Relaxed structures from a DFT study of Ta at the Σ9 (114)[1-10] symmetric tilt grain boundary in fcc Rh

They can include metastable forms and reference structures, such as a clean host or a free molecule. Learned potentials proposed many of the starting structures, and made any amorphous part.

A periodic cell (Rh215Ta), relaxed in r2SCAN with the first 32 atoms held:
216
Lattice="10.7498 0 0 5.3749 11.4019 0 0 0 24.5042" pbc="T T T"
Rh 3.359 2.843 0.064
Rh 6.047 2.843 0.064
Rh 8.734 2.843 0.064
Rh 11.422 2.843 0.064
Rh 6.047 10.683 0.658
Rh 8.734 10.683 0.658
Rh 11.422 10.683 0.658
Rh 14.109 10.683 0.658
Rh 3.359 6.33 1.08
Rh 6.047 6.33 1.08
Rh 8.734 6.33 1.08
Rh 11.422 6.33 1.08
Rh 2.016 1.375 1.727
Rh 4.703 1.375 1.727
Rh 7.39 1.375 1.727
Rh 10.078 1.375 1.727
Rh 3.359 7.076 22.777
Rh 6.047 7.076 22.777
Rh 8.734 7.076 22.777
Rh 11.422 7.076 22.777
Rh 2.016 0.629 23.424
Rh 4.703 0.629 23.424
Rh 7.39 0.629 23.424
Rh 10.078 0.629 23.424
Rh 4.703 4.982 23.847
Rh 7.39 4.982 23.847
Rh 10.078 4.982 23.847
Rh 12.766 4.982 23.847
Rh 4.703 8.544 24.44
Rh 7.39 8.544 24.44
Rh 10.078 8.544 24.44
Rh 12.766 8.544 24.44
Rh 2.014 4.124 2.224
Rh 4.701 4.127 2.23
Rh 7.39 4.126 2.231
Rh 10.077 4.124 2.224
Rh 6.046 8.626 2.236
Rh 8.734 8.627 2.237
Rh 11.421 8.627 2.237
Rh 14.107 8.627 2.237
Rh 6.047 11.065 3.195
Rh 8.734 11.066 3.196
Rh 11.422 11.066 3.195
Rh 14.109 11.066 3.196
Rh 4.704 6.628 3.372
Rh 7.39 6.628 3.372
Rh 10.078 6.627 3.371
Rh 12.765 6.627 3.371
Rh 3.359 2.274 3.843
Rh 6.047 2.275 3.847
Rh 8.734 2.274 3.843
Rh 11.421 2.274 3.844
Rh 4.703 9.17 4.436
Rh 7.39 9.17 4.436
Rh 10.077 9.171 4.439
Rh 12.765 9.171 4.439
Rh 11.421 4.732 4.646
Rh 3.361 4.734 4.651
Rh 6.046 4.736 4.657
Rh 8.732 4.734 4.651
Rh 2.014 0.39 5.32
Rh 4.703 0.391 5.322
Rh 7.391 0.391 5.322
Rh 10.079 0.39 5.32
Rh 6.047 7.235 5.626
Rh 8.733 7.234 5.623
Rh 11.422 7.229 5.623
Rh 14.11 7.234 5.623
Rh 2.015 2.86 6.129
Rh 4.704 2.867 6.125
Rh 7.39 2.867 6.125
Rh 10.079 2.86 6.129
Rh 6.047 9.886 6.615
Rh 8.732 9.89 6.615
Rh 11.421 9.892 6.615
Rh 14.111 9.89 6.615
Rh 4.703 5.34 6.935
Rh 7.39 5.339 6.935
Rh 10.068 5.324 6.914
Rh 12.775 5.324 6.914
Rh 0.672 0.992 7.593
Rh 3.358 0.996 7.591
Rh 6.047 0.999 7.586
Rh 8.737 0.996 7.591
Rh 4.702 7.948 7.807
Rh 7.392 7.948 7.807
Rh 10.078 7.95 7.799
Rh 12.765 7.95 7.799
Rh 3.357 3.463 8.403
Rh 6.047 3.455 8.416
Rh 8.737 3.463 8.403
Rh 11.422 3.459 8.428
Rh 7.389 10.494 8.861
Rh 10.072 10.518 8.856
Rh 12.771 10.518 8.856
Rh 15.454 10.494 8.861
Rh 11.421 6.079 9.047
Rh 3.353 6.064 9.07
Rh 6.047 6.058 9.069
Rh 8.74 6.064 9.07
Rh 2.011 1.597 10.004
Rh 4.703 1.607 10.007
Rh 7.392 1.606 10.006
Rh 10.085 1.597 10.003
Rh 6.048 8.5 10.005
Rh 8.74 8.507 10.002
Rh 11.422 8.494 9.986
Rh 14.105 8.507 10.001
Rh 4.702 4.346 10.547
Rh 7.392 4.346 10.547
Rh 10.065 4.353 10.564
Rh 12.779 4.354 10.565
Rh 8.734 10.831 11.132
Rh 11.422 10.818 11.141
Rh 14.109 10.831 11.133
Rh 6.047 10.8 11.156
Rh 6.047 6.448 11.612
Ta 11.422 6.436 11.636
Rh 3.375 6.461 11.625
Rh 8.718 6.461 11.625
Rh 3.361 2.827 12.185
Rh 6.046 2.839 12.184
Rh 8.732 2.826 12.185
Rh 11.421 2.822 12.175
Rh 4.699 8.602 12.298
Rh 7.393 8.602 12.298
Rh 10.078 8.617 12.285
Rh 12.765 8.617 12.285
Rh 2.017 0.689 12.927
Rh 4.704 0.695 12.929
Rh 7.388 0.695 12.929
Rh 10.075 0.689 12.927
Rh 10.052 5.033 13.314
Rh 12.791 5.032 13.314
Rh 4.708 5.057 13.332
Rh 7.386 5.056 13.332
Rh 6.046 10.007 14.003
Rh 8.73 10.011 14.013
Rh 11.421 10.01 13.999
Rh 14.113 10.011 14.013
Rh 11.422 7.253 14.422
Rh 2.006 2.746 14.493
Rh 10.087 2.747 14.493
Rh 4.703 2.761 14.494
Rh 7.391 2.761 14.495
Rh 6.048 7.266 14.457
Rh 8.728 7.27 14.47
Rh 14.117 7.27 14.469
Rh 2.016 0.318 15.468
Rh 4.704 0.328 15.463
Rh 7.39 0.327 15.463
Rh 10.078 0.318 15.468
Rh 3.362 4.763 15.637
Rh 6.047 4.769 15.626
Rh 8.731 4.763 15.637
Rh 11.422 4.765 15.611
Rh 4.702 9.119 16.111
Rh 7.393 9.119 16.111
Rh 10.08 9.117 16.102
Rh 12.765 9.116 16.102
Rh 3.358 2.225 16.701
Rh 6.047 2.228 16.7
Rh 8.735 2.225 16.701
Rh 11.422 2.224 16.699
Rh 4.701 6.665 16.902
Rh 7.391 6.665 16.902
Rh 10.077 6.66 16.896
Rh 12.764 6.66 16.896
Rh 6.046 11.01 17.595
Rh 8.735 11.012 17.592
Rh 11.421 11.011 17.589
Rh 14.107 11.011 17.592
Rh 2.014 4.168 17.877
Rh 4.703 4.168 17.88
Rh 7.391 4.168 17.88
Rh 10.081 4.168 17.876
Rh 6.047 8.539 18.385
Rh 8.735 8.54 18.386
Rh 11.421 8.539 18.382
Rh 14.108 8.54 18.386
Rh 2.015 1.514 18.883
Rh 4.703 1.514 18.883
Rh 7.39 1.514 18.883
Rh 10.077 1.514 18.883
Rh 3.359 6.069 19.177
Rh 6.047 6.07 19.177
Rh 8.735 6.069 19.177
Rh 11.422 6.07 19.176
Rh 7.391 10.417 19.863
Rh 10.079 10.418 19.861
Rh 12.765 10.418 19.861
Rh 15.453 10.417 19.863
Rh 3.359 3.458 20.062
Rh 6.046 3.46 20.059
Rh 8.734 3.458 20.062
Rh 11.421 3.458 20.061
Rh 4.702 7.96 20.663
Rh 7.39 7.96 20.663
Rh 10.078 7.961 20.663
Rh 12.764 7.961 20.663
Rh 0.671 0.916 21.133
Rh 3.359 0.915 21.134
Rh 6.046 0.916 21.132
Rh 8.733 0.915 21.134
Rh 4.702 5.357 21.308
Rh 7.391 5.357 21.308
Rh 10.078 5.357 21.307
Rh 12.764 5.357 21.307
Rh 2.015 2.921 22.266
Rh 4.703 2.921 22.265
Rh 7.39 2.921 22.265
Rh 10.077 2.921 22.266
Rh 6.046 9.819 22.284
Rh 8.733 9.819 22.286
Rh 11.421 9.82 22.283
Rh 14.108 9.82 22.286

A periodic cell (Rh215Ta), relaxed in r2SCAN with the first 32 atoms held:
216
Lattice="10.7498 0 0 5.3749 11.4019 0 0 0 24.5042" pbc="T T T"
Rh 3.359 2.843 0.064
Rh 6.047 2.843 0.064
Rh 8.734 2.843 0.064
Rh 11.422 2.843 0.064
Rh 6.047 10.683 0.658
Rh 8.734 10.683 0.658
Rh 11.422 10.683 0.658
Rh 14.109 10.683 0.658
Rh 3.359 6.33 1.08
Rh 6.047 6.33 1.08
Rh 8.734 6.33 1.08
Rh 11.422 6.33 1.08
Rh 2.016 1.375 1.727
Rh 4.703 1.375 1.727
Rh 7.39 1.375 1.727
Rh 10.078 1.375 1.727
Rh 3.359 7.076 22.777
Rh 6.047 7.076 22.777
Rh 8.734 7.076 22.777
Rh 11.422 7.076 22.777
Rh 2.016 0.629 23.424
Rh 4.703 0.629 23.424
Rh 7.39 0.629 23.424
Rh 10.078 0.629 23.424
Rh 4.703 4.982 23.847
Rh 7.39 4.982 23.847
Rh 10.078 4.982 23.847
Rh 12.766 4.982 23.847
Rh 4.703 8.544 24.44
Rh 7.39 8.544 24.44
Rh 10.078 8.544 24.44
Rh 12.766 8.544 24.44
Rh 2.014 4.122 2.223
Rh 4.702 4.121 2.221
Rh 7.389 4.121 2.222
Rh 10.077 4.122 2.222
Rh 6.045 8.626 2.238
Rh 8.734 8.626 2.238
Rh 11.421 8.625 2.24
Rh 14.107 8.626 2.239
Rh 6.047 11.062 3.193
Rh 8.735 11.061 3.196
Rh 11.422 11.062 3.199
Rh 14.108 11.061 3.196
Rh 4.703 6.624 3.371
Rh 7.39 6.624 3.371
Rh 10.079 6.621 3.368
Rh 12.763 6.621 3.369
Rh 3.36 2.265 3.84
Rh 6.046 2.269 3.841
Rh 8.733 2.265 3.84
Rh 11.421 2.271 3.837
Rh 4.704 9.17 4.443
Rh 7.388 9.169 4.443
Rh 10.076 9.164 4.447
Rh 12.766 9.165 4.447
Rh 3.36 4.722 4.64
Rh 6.046 4.726 4.65
Rh 8.733 4.722 4.64
Rh 11.421 4.726 4.658
Rh 2.014 0.379 5.319
Rh 4.703 0.38 5.329
Rh 7.391 0.38 5.329
Rh 10.08 0.38 5.319
Rh 6.047 7.225 5.625
Rh 8.72 7.214 5.601
Rh 11.422 7.225 5.626
Rh 14.123 7.214 5.601
Rh 2.017 2.854 6.119
Rh 4.705 2.855 6.12
Rh 7.388 2.855 6.12
Rh 10.077 2.855 6.119
Rh 6.047 9.881 6.631
Rh 8.732 9.886 6.624
Rh 11.421 9.88 6.623
Rh 14.111 9.886 6.624
Rh 4.7 5.327 6.924
Rh 7.392 5.327 6.924
Rh 10.076 5.329 6.92
Rh 12.767 5.329 6.919
Rh 0.672 0.971 7.594
Rh 3.344 1.002 7.574
Rh 6.047 0.978 7.602
Rh 8.751 1.002 7.574
Rh 4.699 7.943 7.808
Rh 7.395 7.942 7.808
Rh 10.078 7.95 7.809
Rh 12.766 7.95 7.81
Rh 3.361 3.444 8.403
Rh 6.047 3.433 8.406
Rh 8.733 3.444 8.403
Rh 11.422 3.407 8.397
Rh 7.396 10.485 8.878
Rh 10.079 10.48 8.886
Rh 12.763 10.48 8.885
Rh 15.447 10.485 8.878
Rh 11.422 6.031 9.047
Rh 3.355 6.049 9.056
Rh 6.047 6.044 9.053
Rh 8.738 6.049 9.056
Rh 2.017 1.578 10.023
Rh 4.702 1.584 10.016
Rh 7.394 1.584 10.016
Rh 10.079 1.578 10.023
Rh 6.047 8.475 10.016
Rh 8.734 8.49 10.028
Ta 11.421 8.478 10.047
Rh 14.11 8.489 10.028
Rh 4.704 4.325 10.525
Rh 7.39 4.324 10.525
Rh 10.077 4.313 10.519
Rh 12.766 4.313 10.519
Rh 6.046 10.774 11.169
Rh 8.737 10.783 11.18
Rh 11.421 10.831 11.156
Rh 14.106 10.783 11.179
Rh 3.354 6.408 11.595
Rh 6.047 6.414 11.596
Rh 8.739 6.408 11.594
Rh 11.421 6.372 11.578
Rh 3.36 2.861 12.195
Rh 6.046 2.855 12.193
Rh 8.732 2.861 12.195
Rh 11.421 2.867 12.197
Rh 4.702 8.55 12.327
Rh 7.391 8.549 12.327
Rh 10.081 8.538 12.34
Rh 12.761 8.538 12.338
Rh 2.009 0.725 12.911
Rh 4.696 0.724 12.934
Rh 7.396 0.724 12.934
Rh 10.083 0.724 12.91
Rh 4.702 5.08 13.341
Rh 7.391 5.08 13.342
Rh 10.069 5.082 13.365
Rh 12.774 5.082 13.365
Rh 6.046 10.029 13.979
Rh 8.727 10.041 13.977
Rh 11.421 10.03 13.977
Rh 14.114 10.041 13.977
Rh 2.016 2.781 14.499
Rh 4.704 2.784 14.499
Rh 7.389 2.784 14.499
Rh 10.077 2.781 14.499
Rh 6.047 7.287 14.477
Rh 8.724 7.269 14.518
Rh 11.422 7.286 14.478
Rh 14.12 7.27 14.518
Rh 2.015 0.343 15.453
Rh 4.704 0.341 15.46
Rh 7.389 0.341 15.46
Rh 10.079 0.343 15.453
Rh 3.362 4.777 15.643
Rh 6.047 4.784 15.635
Rh 8.731 4.776 15.643
Rh 11.422 4.784 15.638
Rh 4.704 9.138 16.099
Rh 7.391 9.138 16.099
Rh 10.078 9.136 16.098
Rh 12.767 9.136 16.098
Rh 3.359 2.238 16.702
Rh 6.047 2.239 16.703
Rh 8.735 2.238 16.702
Rh 11.422 2.236 16.701
Rh 4.702 6.679 16.91
Rh 7.389 6.679 16.91
Rh 10.078 6.679 16.913
Rh 12.764 6.679 16.913
Rh 6.046 11.026 17.584
Rh 8.732 11.023 17.584
Rh 11.421 11.024 17.585
Rh 14.109 11.023 17.584
Rh 2.015 4.178 17.887
Rh 4.703 4.179 17.886
Rh 7.391 4.179 17.886
Rh 10.078 4.178 17.887
Rh 6.047 8.554 18.382
Rh 8.735 8.553 18.381
Rh 11.421 8.553 18.384
Rh 14.108 8.553 18.381
Rh 2.015 1.523 18.883
Rh 4.702 1.523 18.883
Rh 7.39 1.523 18.883
Rh 10.077 1.523 18.883
Rh 3.36 6.081 19.183
Rh 6.047 6.081 19.182
Rh 8.733 6.081 19.183
Rh 11.422 6.08 19.183
Rh 7.39 10.427 19.857
Rh 10.078 10.427 19.858
Rh 12.766 10.427 19.858
Rh 15.454 10.426 19.857
Rh 3.359 3.463 20.066
Rh 6.046 3.464 20.065
Rh 8.733 3.464 20.066
Rh 11.421 3.464 20.065
Rh 4.702 7.969 20.662
Rh 7.389 7.969 20.662
Rh 10.077 7.969 20.663
Rh 12.764 7.969 20.663
Rh 0.671 0.92 21.133
Rh 3.358 0.919 21.134
Rh 6.046 0.92 21.133
Rh 8.734 0.919 21.134
Rh 4.702 5.36 21.31
Rh 7.39 5.36 21.31
Rh 10.077 5.36 21.31
Rh 12.765 5.36 21.31
Rh 2.015 2.923 22.267
Rh 4.702 2.923 22.267
Rh 7.39 2.923 22.267
Rh 10.077 2.923 22.267
Rh 6.046 9.822 22.285
Rh 8.733 9.822 22.283
Rh 11.42 9.823 22.285
Rh 14.108 9.822 22.283

A periodic cell (Rh215Ta), relaxed in r2SCAN with the first 32 atoms held:
216
Lattice="10.7498 0 0 5.3749 11.4019 0 0 0 24.5042" pbc="T T T"
Rh 3.359 2.843 0.064
Rh 6.047 2.843 0.064
Rh 8.734 2.843 0.064
Rh 11.422 2.843 0.064
Rh 6.047 10.683 0.658
Rh 8.734 10.683 0.658
Rh 11.422 10.683 0.658
Rh 14.109 10.683 0.658
Rh 3.359 6.33 1.08
Rh 6.047 6.33 1.08
Rh 8.734 6.33 1.08
Rh 11.422 6.33 1.08
Rh 2.016 1.375 1.727
Rh 4.703 1.375 1.727
Rh 7.39 1.375 1.727
Rh 10.078 1.375 1.727
Rh 3.359 7.076 22.777
Rh 6.047 7.076 22.777
Rh 8.734 7.076 22.777
Rh 11.422 7.076 22.777
Rh 2.016 0.629 23.424
Rh 4.703 0.629 23.424
Rh 7.39 0.629 23.424
Rh 10.078 0.629 23.424
Rh 4.703 4.982 23.847
Rh 7.39 4.982 23.847
Rh 10.078 4.982 23.847
Rh 12.766 4.982 23.847
Rh 4.703 8.544 24.44
Rh 7.39 8.544 24.44
Rh 10.078 8.544 24.44
Rh 12.766 8.544 24.44
Rh 2.014 4.121 2.221
Rh 4.701 4.12 2.223
Rh 7.39 4.12 2.223
Rh 10.078 4.121 2.22
Rh 6.046 8.627 2.237
Rh 8.735 8.625 2.238
Rh 11.42 8.625 2.24
Rh 14.107 8.625 2.238
Rh 6.047 11.061 3.195
Rh 8.736 11.06 3.195
Rh 11.422 11.061 3.197
Rh 14.108 11.06 3.195
Rh 4.706 6.629 3.37
Rh 7.387 6.628 3.37
Rh 10.079 6.62 3.375
Rh 12.764 6.62 3.374
Rh 3.357 2.259 3.845
Rh 6.047 2.267 3.843
Rh 8.737 2.26 3.844
Rh 11.422 2.264 3.851
Rh 4.703 9.162 4.439
Rh 7.39 9.163 4.439
Rh 10.077 9.164 4.446
Rh 12.765 9.164 4.446
Rh 3.376 4.719 4.601
Rh 6.046 4.727 4.646
Rh 8.716 4.719 4.602
Rh 11.421 4.725 4.655
Rh 2.016 0.38 5.321
Rh 4.706 0.384 5.325
Rh 7.388 0.384 5.325
Rh 10.077 0.381 5.321
Rh 6.047 7.226 5.631
Rh 8.735 7.218 5.62
Rh 11.421 7.229 5.627
Rh 14.108 7.218 5.62
Rh 2.017 2.855 6.123
Rh 4.701 2.858 6.123
Rh 7.393 2.857 6.123
Rh 10.077 2.855 6.123
Rh 6.046 9.879 6.622
Rh 8.719 9.903 6.612
Rh 11.421 9.884 6.625
Rh 14.124 9.902 6.611
Rh 4.697 5.325 6.919
Rh 7.395 5.325 6.919
Rh 10.084 5.319 6.931
Rh 12.759 5.319 6.931
Rh 0.673 0.957 7.587
Rh 3.356 0.986 7.598
Rh 6.048 0.98 7.598
Rh 8.739 0.986 7.598
Rh 4.698 7.938 7.806
Rh 7.396 7.938 7.806
Rh 10.075 7.938 7.809
Rh 12.768 7.938 7.809
Rh 3.357 3.441 8.408
Rh 6.047 3.445 8.409
Rh 8.737 3.441 8.407
Rh 11.422 3.443 8.42
Rh 7.394 10.48 8.877
Rh 10.078 10.485 8.873
Rh 12.765 10.485 8.873
Rh 15.449 10.48 8.877
Rh 3.371 6.033 9.058
Rh 6.047 6.046 9.058
Rh 8.722 6.033 9.057
Ta 11.421 6.069 9.08
Rh 2.016 1.581 10.022
Rh 4.7 1.594 10.02
Rh 7.395 1.594 10.02
Rh 10.08 1.582 10.022
Rh 6.047 8.481 10.01
Rh 8.74 8.48 10.014
Rh 11.422 8.495 10.028
Rh 14.104 8.48 10.014
Rh 4.703 4.325 10.538
Rh 7.392 4.325 10.538
Rh 10.07 4.314 10.538
Rh 12.774 4.314 10.537
Rh 6.046 10.783 11.166
Rh 8.742 10.786 11.168
Rh 14.101 10.786 11.168
Rh 11.421 10.85 11.165
Rh 3.353 6.422 11.602
Rh 6.046 6.423 11.601
Rh 8.74 6.422 11.602
Rh 11.421 6.433 11.618
Rh 3.378 2.839 12.214
Rh 6.046 2.849 12.201
Rh 8.714 2.839 12.213
Rh 11.421 2.852 12.199
Rh 4.699 8.563 12.313
Rh 7.393 8.563 12.313
Rh 10.078 8.566 12.324
Rh 12.763 8.566 12.324
Rh 2.013 0.713 12.915
Rh 4.699 0.713 12.936
Rh 7.393 0.713 12.936
Rh 10.079 0.713 12.915
Rh 4.703 5.075 13.339
Rh 7.39 5.075 13.338
Rh 10.077 5.07 13.345
Rh 12.767 5.07 13.345
Rh 6.046 10.021 13.982
Rh 8.73 10.024 13.988
Rh 11.421 10.023 13.988
Rh 14.111 10.024 13.988
Rh 2.013 2.777 14.499
Rh 4.704 2.78 14.506
Rh 7.389 2.78 14.506
Rh 10.08 2.777 14.499
Rh 6.047 7.281 14.48
Rh 8.737 7.28 14.476
Rh 11.422 7.292 14.534
Rh 14.107 7.281 14.476
Rh 2.014 0.338 15.455
Rh 4.702 0.338 15.463
Rh 7.391 0.338 15.463
Rh 10.079 0.338 15.455
Rh 3.36 4.781 15.634
Rh 6.047 4.783 15.631
Rh 8.734 4.781 15.634
Rh 11.422 4.781 15.631
Rh 4.705 9.134 16.102
Rh 7.39 9.134 16.103
Rh 10.077 9.139 16.108
Rh 12.768 9.138 16.108
Rh 3.358 2.235 16.704
Rh 6.047 2.237 16.705
Rh 8.735 2.235 16.704
Rh 11.421 2.235 16.702
Rh 4.702 6.677 16.907
Rh 7.389 6.677 16.907
Rh 10.075 6.677 16.909
Rh 12.766 6.677 16.909
Rh 6.046 11.023 17.586
Rh 8.732 11.023 17.587
Rh 11.421 11.023 17.589
Rh 14.11 11.023 17.587
Rh 2.015 4.177 17.883
Rh 4.703 4.178 17.883
Rh 7.391 4.178 17.883
Rh 10.078 4.177 17.883
Rh 6.046 8.551 18.383
Rh 8.733 8.551 18.383
Rh 11.421 8.552 18.386
Rh 14.109 8.551 18.383
Rh 2.014 1.523 18.884
Rh 4.701 1.522 18.885
Rh 7.391 1.522 18.885
Rh 10.078 1.523 18.884
Rh 3.359 6.08 19.181
Rh 6.047 6.079 19.18
Rh 8.734 6.079 19.181
Rh 11.422 6.079 19.181
Rh 7.391 10.425 19.859
Rh 10.078 10.425 19.861
Rh 12.766 10.425 19.861
Rh 15.454 10.425 19.859
Rh 3.359 3.464 20.064
Rh 6.046 3.464 20.064
Rh 8.734 3.464 20.064
Rh 11.421 3.465 20.065
Rh 4.702 7.967 20.663
Rh 7.389 7.967 20.663
Rh 10.076 7.968 20.663
Rh 12.764 7.967 20.663
Rh 0.671 0.919 21.135
Rh 3.358 0.919 21.134
Rh 6.046 0.92 21.134
Rh 8.734 0.92 21.134
Rh 4.703 5.36 21.31
Rh 7.389 5.36 21.31
Rh 10.077 5.361 21.309
Rh 12.765 5.361 21.309
Rh 2.015 2.923 22.266
Rh 4.702 2.923 22.265
Rh 7.39 2.923 22.265
Rh 10.077 2.923 22.266
Rh 6.046 9.821 22.284
Rh 8.733 9.821 22.283
Rh 11.42 9.823 22.284
Rh 14.108 9.821 22.283

A slab (Rh215Ta, net moment 3.2 μB), relaxed in r2SCAN with the first 32 atoms held:
216
Lattice="10.7498 0 0 5.3749 11.4019 0 0 0 37.09" pbc="T T F"
Rh 3.36 7.096 17.914
Rh 6.048 7.096 17.914
Rh 8.735 7.096 17.914
Rh 11.423 7.096 17.914
Rh 2.017 0.627 18.522
Rh 4.704 0.627 18.522
Rh 7.391 0.627 18.522
Rh 10.079 0.627 18.522
Rh 4.704 5.004 19.015
Rh 7.391 5.004 19.015
Rh 10.079 5.004 19.015
Rh 12.767 5.004 19.015
Rh 4.704 8.548 19.587
Rh 7.391 8.548 19.587
Rh 10.079 8.548 19.587
Rh 12.767 8.548 19.587
Rh 3.36 2.859 19.709
Rh 6.048 2.859 19.709
Rh 8.735 2.859 19.709
Rh 11.423 2.859 19.709
Rh 6.048 10.693 20.263
Rh 8.735 10.693 20.263
Rh 11.423 10.693 20.263
Rh 14.11 10.693 20.263
Rh 3.36 6.315 20.772
Rh 6.048 6.315 20.772
Rh 8.735 6.315 20.772
Rh 11.423 6.315 20.772
Rh 2.017 1.376 21.355
Rh 4.704 1.376 21.355
Rh 7.391 1.376 21.355
Rh 10.079 1.376 21.355
Rh 3.375 5.957 6.442
Rh 11.409 5.957 6.442
Rh 6.062 5.937 6.491
Rh 8.722 5.938 6.491
Rh 3.356 3.236 7.338
Rh 11.428 3.236 7.338
Rh 6.057 3.24 7.378
Rh 8.726 3.239 7.378
Rh 4.698 7.886 7.691
Rh 7.391 7.881 7.702
Rh 10.085 7.886 7.691
Rh 12.766 7.904 7.667
Rh 2.016 0.877 7.955
Rh 4.705 0.87 7.974
Rh 7.391 0.889 7.963
Rh 10.078 0.87 7.974
Ta 12.767 5.306 8.469
Rh 4.697 5.342 8.571
Rh 7.392 5.328 8.578
Rh 10.087 5.341 8.57
Rh 6.045 9.907 8.896
Rh 8.739 9.906 8.897
Rh 11.421 9.926 8.898
Rh 14.113 9.927 8.899
Rh 2.017 2.847 9.549
Rh 4.696 2.864 9.563
Rh 7.392 2.864 9.573
Rh 10.088 2.864 9.563
Rh 6.045 7.319 9.899
Rh 8.74 7.319 9.899
Rh 11.434 7.31 9.881
Rh 14.1 7.31 9.881
Rh 2.017 0.273 10.424
Rh 4.703 0.313 10.424
Rh 7.392 0.308 10.421
Rh 10.081 0.313 10.424
Rh 3.359 4.779 10.801
Rh 6.045 4.778 10.806
Rh 8.739 4.778 10.806
Rh 11.425 4.779 10.801
Rh 4.716 9.226 11.239
Rh 7.393 9.203 11.228
Rh 10.069 9.226 11.239
Rh 12.767 9.208 11.212
Rh 3.355 2.226 11.743
Rh 6.043 2.226 11.748
Rh 8.74 2.226 11.748
Rh 11.429 2.226 11.744
Rh 4.7 6.693 12.112
Rh 7.392 6.691 12.114
Rh 10.084 6.693 12.113
Rh 12.767 6.69 12.112
Rh 6.046 11.08 12.64
Rh 8.738 11.08 12.64
Rh 11.424 11.082 12.637
Rh 14.109 11.082 12.638
Rh 2.017 4.148 13.033
Rh 7.392 4.148 13.037
Rh 4.713 4.145 13.05
Rh 10.071 4.144 13.05
Rh 6.049 8.589 13.511
Rh 8.735 8.589 13.511
Rh 11.423 8.591 13.501
Rh 14.111 8.591 13.501
Rh 2.017 1.556 13.968
Rh 4.702 1.558 13.975
Rh 7.392 1.56 13.972
Rh 10.081 1.558 13.975
Rh 3.36 6.079 14.347
Rh 6.048 6.083 14.348
Rh 8.734 6.082 14.348
Rh 11.423 6.079 14.347
Rh 7.393 10.46 14.95
Rh 10.081 10.459 14.95
Rh 12.767 10.46 14.944
Rh 15.453 10.459 14.95
Rh 3.36 3.476 15.219
Rh 6.046 3.478 15.215
Rh 8.738 3.478 15.215
Rh 11.424 3.476 15.219
Rh 4.704 7.987 15.784
Rh 7.392 7.989 15.786
Rh 10.079 7.987 15.784
Rh 12.766 7.988 15.781
Rh 0.674 0.945 16.233
Rh 3.36 0.945 16.233
Rh 6.048 0.944 16.233
Rh 8.735 0.944 16.234
Rh 4.703 5.37 16.477
Rh 7.391 5.37 16.478
Rh 10.079 5.37 16.478
Rh 12.766 5.37 16.477
Rh 2.017 2.935 17.415
Rh 4.706 2.935 17.415
Rh 7.392 2.935 17.409
Rh 10.077 2.935 17.415
Rh 6.047 9.838 17.384
Rh 8.735 9.838 17.384
Rh 11.423 9.837 17.383
Rh 14.109 9.836 17.383
Rh 2.016 4.139 21.918
Rh 4.703 4.139 21.918
Rh 7.391 4.138 21.917
Rh 10.078 4.139 21.918
Rh 6.048 8.629 21.876
Rh 8.735 8.629 21.876
Rh 11.423 8.629 21.876
Rh 14.11 8.629 21.876
Rh 6.047 11.062 22.809
Rh 8.735 11.062 22.809
Rh 11.422 11.062 22.809
Rh 14.11 11.062 22.809
Rh 4.704 6.648 23.067
Rh 7.391 6.648 23.067
Rh 10.079 6.648 23.067
Rh 12.766 6.648 23.067
Rh 3.36 2.279 23.474
Rh 6.048 2.279 23.474
Rh 8.735 2.279 23.474
Rh 11.422 2.279 23.473
Rh 4.704 9.17 24.077
Rh 7.391 9.17 24.077
Rh 10.079 9.17 24.077
Rh 12.766 9.17 24.077
Rh 3.361 4.753 24.35
Rh 6.048 4.753 24.35
Rh 8.735 4.753 24.35
Rh 11.423 4.753 24.35
Rh 2.017 0.363 24.935
Rh 4.704 0.363 24.935
Rh 7.391 0.363 24.935
Rh 10.079 0.363 24.935
Rh 6.048 7.27 25.341
Rh 8.735 7.27 25.341
Rh 11.422 7.27 25.341
Rh 14.11 7.27 25.341
Rh 2.016 2.875 25.753
Rh 4.704 2.875 25.753
Rh 7.391 2.875 25.753
Rh 10.079 2.875 25.753
Rh 6.047 9.843 26.273
Rh 8.735 9.843 26.273
Rh 11.422 9.843 26.273
Rh 14.11 9.843 26.273
Rh 4.704 5.375 26.63
Rh 7.391 5.375 26.63
Rh 10.078 5.375 26.63
Rh 12.766 5.375 26.63
Rh 0.673 0.959 27.148
Rh 3.36 0.959 27.148
Rh 6.048 0.959 27.148
Rh 8.735 0.959 27.148
Rh 4.703 7.888 27.569
Rh 7.39 7.888 27.569
Rh 10.078 7.888 27.569
Rh 12.765 7.888 27.569
Rh 3.36 3.464 27.984
Rh 6.047 3.464 27.984
Rh 8.735 3.464 27.984
Rh 11.422 3.464 27.984
Rh 7.392 10.46 28.474
Rh 10.079 10.46 28.474
Rh 12.767 10.46 28.474
Rh 15.454 10.46 28.474
Rh 3.36 6.038 28.925
Rh 6.048 6.038 28.925
Rh 8.735 6.038 28.925
Rh 11.422 6.038 28.925
Rh 2.017 1.624 29.427
Rh 4.705 1.624 29.427
Rh 7.392 1.624 29.427
Rh 10.079 1.624 29.427
Rh 6.048 8.569 29.725
Rh 8.736 8.569 29.725
Rh 11.423 8.569 29.725
Rh 14.11 8.569 29.725
Rh 2.017 4.143 30.102
Rh 4.704 4.142 30.102
Rh 7.391 4.142 30.102
Rh 10.079 4.142 30.102
Rh 6.048 11.108 30.59
Rh 8.735 11.108 30.59
Rh 11.423 11.108 30.589
Rh 14.11 11.108 30.589
